P42/nmc HfO₂ containing 6.25 cation% Y, 3.12 cation% Si and compensating vacancies on 1.56% of O sites, stress-free, one quasi-random Hf29Y2SiO63 cell / HSE06 on r2SCAN+rVV10 geometries (remark: the same calculation in r2SCAN+rVV10 missed its lab check) / energy relative to the polar Pca21 phase 5.6 meV per formula unit
antipolar Pbca-Hf₀.₅Zr₀.₅O₂ with 3.12% of the host cations replaced by cerium, stress-free, one quasi-random Zr16Hf15CeO64 cell / HSE06 on r2SCAN+rVV10 geometries (remark: not checked against measurements) / energy relative to the polar Pca21 phase -8.8 meV per formula unit
antipolar Pbca-ZrO₂ with 3.12% of the host cations replaced by germanium, stress-free, one quasi-random Zr31GeO64 cell / r2SCAN+rVV10 (remark: not checked against measurements) / energy relative to the polar Pca21 phase 0.6 meV per formula unit
antipolar orthorhombic (Pbca) ZrO2 with C on 3.12% of the cation sites, stress-free, one quasi-random Zr31CO64 cell / r2SCAN+rVV10 (remark: not checked against measurements) / energy relative to the polar Pca21 phase -9.7 meV per formula unit
monoclinic (P21/c) Hf0.5Zr0.5O2 with Ti on 18.8% of the cation sites, stress-free, one quasi-random Hf13Zr13Ti6O64 cell / r2SCAN+rVV10 (remark: not checked against measurements) / energy relative to the polar Pca21 phase -51.7 meV per formula unit
tetragonal (P42/nmc) HfO2 with Y on 6.25% of the cation sites and Ta on 6.25% of the cation sites, stress-free, one quasi-random Hf28Y2Ta2O64 cell / r2SCAN+rVV10 (remark: this method missed its lab check; the tetragonal cell is distorted, and is tetragonal only on average) / energy relative to the polar Pca21 phase 56.8 meV per formula unit
tetragonal HfO₂:Ga,Nb (P42/nmc, 12.5% Ga and 12.5% Nb relative to all cations), stress-free, one quasi-random Hf24Ga4Nb4O64 cell / DFT-r2SCAN (remark: the same calculation in r2SCAN+rVV10 missed its lab check; the tetragonal cell is distorted, and is tetragonal only on average) / energy relative to the polar Pca21 phase -6.5 meV per formula unit
monoclinic (P21/c) Hf0.5Zr0.5O2 with Ti on 9.38% of the cation sites, stress-free, one quasi-random Zr15Hf14Ti3O64 cell / DFT-PBEsol (remark: not checked against measurements) / energy relative to the polar Pca21 phase -60.1 meV per formula unit
La-substituted HfO₂ in the tetragonal P42/nmc structure (6.25% of cation sites, filled layer by layer in adjacent planes normal to the polar phase's c axis) with charge-balancing vacancies on 1.56% of the O sublattice, stress-free, Hf30La2O63 cell / DFT (LDA) (remark: the same calculation in r2SCAN+rVV10 missed its lab check; the tetragonal cell is distorted, and is tetragonal only on average) / energy relative to the polar Pca21 phase 0.1 meV per formula unit
non-polar orthorhombic (Pbcn) Hf0.5Zr0.5O2 with V on 6.25% of the cation sites and N on 3.12% of the anion sites, stress-free, one quasi-random Hf15Zr15V2O62N2 cell / DFT-PBEsol (remark: not checked against measurements) / energy relative to the polar Pca21 phase 59.5 meV per formula unit
antipolar orthorhombic (Pbca) Hf0.5Zr0.5O2 with Lu on 12.5% of the cation sites and Nb on 12.5% of the cation sites, stress-free, one quasi-random Hf12Zr12Lu4Nb4O64 cell / HSE06 on r2SCAN+rVV10 geometries (remark: not checked against measurements) / energy relative to the polar Pca21 phase -7.6 meV per formula unit
antipolar Pbca ZrO₂ co-doped with 3.12% Ta on the cation sublattice and 1.56% N on the anion sublattice, stress-free, one quasi-random Zr31TaO63N cell / HSE06 on r2SCAN+rVV10 geometries (remark: not checked against measurements) / energy relative to the polar Pca21 phase -5.9 meV per formula unit
ZrO₂:Sc,Nb (12.5 and 12.5 cat%, respectively) in the monoclinic P21/c phase, stress-free, one quasi-random Zr24Sc4Nb4O64 cell / r2SCAN+rVV10 (remark: not checked against measurements) / energy relative to the polar Pca21 phase -34.9 meV per formula unit
nonpolar orthorhombic Pbcn HfO₂ co-doped with 3.12% Sc on the cation sublattice and 1.56% F on the anion sublattice, stress-free, one quasi-random Hf31ScO63F cell / HSE06 on r2SCAN+rVV10 geometries (remark: not checked against measurements) / energy relative to the polar Pca21 phase -0.2 meV per formula unit
B-doped antipolar orthorhombic Pbca HfO₂ with 6.25% B on the cation sites and 1.56% charge-compensating O vacancies on the O sites, stress-free, one quasi-random Hf30B2O63 cell / DFT (LDA) (remark: not checked against measurements) / energy relative to the polar Pca21 phase -1.5 meV per formula unit
tetragonal (P42/nmc) ZrO2 with La on 3.12% of the cation sites, Al on 3.12% of the cation sites and compensating vacancies on 1.56% of the O sites, stress-free, one quasi-random Zr30LaAlO63 cell / DFT (LDA) (remark: the same calculation in r2SCAN+rVV10 missed its lab check) / energy relative to the polar Pca21 phase -27.1 meV per formula unit
monoclinic ZrO₂, space group P21/c, doped with iron (6.25% of cation sites) and containing 1.56% compensating oxygen vacancies, stress-free, one quasi-random Zr30Fe2O63 cell / HSE06 on r2SCAN+rVV10 geometries (remark: not checked against measurements) / energy relative to the polar Pca21 phase -65.8 meV per formula unit
Sc-doped antipolar orthorhombic Pbca Hf₀.₅Zr₀.₅O₂ with 12.5% Sc on the cation sites and 3.12% charge-compensating O vacancies on the O sites, stress-free, one quasi-random Hf14Zr14Sc4O62 cell / HSE06 on r2SCAN+rVV10 geometries (remark: not checked against measurements) / energy relative to the polar Pca21 phase -0.4 meV per formula unit
ZrO₂:In,Nb (3.12 and 3.12 cat%, respectively) in the monoclinic P21/c phase, stress-free, one quasi-random Zr30InNbO64 cell / DFT-r2SCAN (remark: not checked against measurements) / energy relative to the polar Pca21 phase -47.4 meV per formula unit
antipolar orthorhombic (Pbca) HfO2 with Al on 6.25% of the cation sites, Ti on 3.12% of the cation sites and compensating vacancies on 1.56% of the O sites, stress-free, one quasi-random Hf29Al2TiO63 cell / r2SCAN+rVV10 (remark: not checked against measurements) / energy relative to the polar Pca21 phase -9.5 meV per formula unit
antipolar orthorhombic Hf₀.₅Zr₀.₅O₂ (space group Pbca) in which lanthanum and scandium substitute for 6.25% and 6.25% of the cations, respectively, and 3.12% of the oxygen sites are left empty to compensate, stress-free, one quasi-random Hf14Zr14La2Sc2O62 cell / DFT (LDA) (remark: not checked against measurements; the polar phase is strongly distorted) / energy relative to the polar Pca21 phase -0.4 meV per formula unit
tetragonal (P42/nmc) phase of ZrO₂ doped with Fe on 12.5% of cation sites, with 3.12% of the O sites vacant for charge compensation, stress-free, one quasi-random Zr28Fe4O62 cell / DFT-r2SCAN (remark: the same calculation in r2SCAN+rVV10 missed its lab check; the tetragonal cell is distorted, and is tetragonal only on average) / energy relative to the polar Pca21 phase -22.3 meV per formula unit
tetragonal HfO₂:Sc,Ta (P42/nmc, 6.25% Sc and 6.25% Ta relative to all cations), stress-free, one quasi-random Hf28Sc2Ta2O64 cell / DFT-PBEsol (remark: the same calculation in r2SCAN+rVV10 missed its lab check) / energy relative to the polar Pca21 phase 71.0 meV per formula unit
Cd-doped antipolar orthorhombic Pbca Hf₀.₅Zr₀.₅O₂ with 6.25% Cd on the cation sites and 3.12% charge-compensating O vacancies on the O sites, stress-free, one quasi-random Hf15Zr15Cd2O62 cell / HSE06 on r2SCAN+rVV10 geometries (remark: not checked against measurements) / energy relative to the polar Pca21 phase -13.8 meV per formula unit
tetragonal (P42/nmc) phase of ZrO₂ doped with Gd on 6.25% of cation sites, with 1.56% of the O sites vacant for charge compensation, stress-free, one quasi-random Zr30Gd2O63 cell / DFT (LDA) (remark: the same calculation in r2SCAN+rVV10 missed its lab check) / energy relative to the polar Pca21 phase -22.9 meV per formula unit
monoclinic (P21/c) Hf0.5Zr0.5O2 with Al on 6.25% of the cation sites, Ce on 3.12% of the cation sites and compensating vacancies on 1.56% of the O sites, stress-free, one quasi-random Zr15Hf14Al2CeO63 cell / DFT-r2SCAN (remark: not checked against measurements) / energy relative to the polar Pca21 phase -43.8 meV per formula unit
t-ZrO₂ (space group P42/nmc) with 12.5% Ce placed in adjacent cation planes in turn, the planes perpendicular to b of the polar phase, stress-free, Zr28Ce4O64 cell / DFT (LDA) (remark: the same calculation in r2SCAN+rVV10 missed its lab check) / energy relative to the polar Pca21 phase -14.7 meV per formula unit
antipolar Pbca-Hf₀.₅Zr₀.₅O₂ with 3.12% of the host cations replaced by germanium, stress-free, one quasi-random Zr16Hf15GeO64 cell / r2SCAN+rVV10 (remark: not checked against measurements) / energy relative to the polar Pca21 phase -3.1 meV per formula unit
tetragonal (P42/nmc) phase of HfO₂ doped with Ba on 3.12% of cation sites, with 1.56% of the O sites vacant for charge compensation, stress-free, one quasi-random Hf31BaO63 cell / HSE06 on r2SCAN+rVV10 geometries (remark: the same calculation in r2SCAN+rVV10 missed its lab check; the tetragonal cell is distorted, and is tetragonal only on average) / energy relative to the polar Pca21 phase 51.2 meV per formula unit
monoclinic (P21/c) Hf0.5Zr0.5O2 with Pb on 6.25% of the cation sites and compensating vacancies on 3.12% of the O sites, stress-free, one quasi-random Hf15Zr15Pb2O62 cell / HSE06 on r2SCAN+rVV10 geometries (remark: not checked against measurements) / energy relative to the polar Pca21 phase -35.6 meV per formula unit
Hf₀.₅Zr₀.₅O₂:Y,Ta (3.12 and 3.12 cat%, respectively) in the monoclinic P21/c phase, stress-free, one quasi-random Hf15Zr15YTaO64 cell / r2SCAN+rVV10 (remark: not checked against measurements) / energy relative to the polar Pca21 phase -35.7 meV per formula unit
P42/nmc Hf₀.₅Zr₀.₅O₂ containing 6.25 cation% Al, 6.25 cation% Y and compensating vacancies on 3.12% of O sites, stress-free, one quasi-random Hf14Zr14Al2Y2O62 cell / r2SCAN+rVV10 (remark: this method missed its lab check; the tetragonal cell is distorted, and is tetragonal only on average) / energy relative to the polar Pca21 phase -53.0 meV per formula unit